First-principles data

[r²SCAN+SOC] monoclinic AgZnInTe3 (space group Cm) (remark: The undoped crystal's own electrons and holes change the coefficient by 10 μV/K or more up to 10¹⁸ per cm³ at 600 K and up to 10¹⁹ at 900 K, and the second set's often at heavier doping and lower temperature too. Those values hang on the gap, and on giving electrons and holes the same relaxation time. r2SCAN usually makes a gap too narrow. HSE06 gives these bands a gap of 0.87 eV): electrical conductivity divided by relaxation time (undoped, third-best conducting axis, 300 K) = 5.7e-05 ×10¹⁸ per Ω m s, electrical conductivity divided by relaxation time (undoped, third-best conducting axis, 600 K) = 0.019 ×10¹⁸ per Ω m s, electrical conductivity divided by relaxation time (undoped, third-best conducting axis, 900 K) = 0.16 ×10¹⁸ per Ω m s
[r²SCAN+SOC] tetragonal ordered ZnTe0.5Se0.5 (space group I-42d), holes: Seebeck coefficient S at T = 600 K and doping concentration 1e+18 cm⁻³ = 579 uV/K, Seebeck coefficient S at T = 600 K and doping concentration 1e+19 cm⁻³ = 383 uV/K, Seebeck coefficient S at T = 600 K and doping concentration 1e+20 cm⁻³ = 200 uV/K, Seebeck coefficient S at T = 600 K and doping concentration 1e+21 cm⁻³ = 73 uV/K